Computed values

| Compound | Symmetry | System | Theory | Remark | Volume [Å^3/atom] |
|---|---|---|---|---|---|
| ordered Cd0.5Zn0.5SnAs2 | I-4 | under 6 GPa | r2SCAN | - | 25 |
| AuFeI4 | I-4 | - | r2SCAN | not the ground state | 39 |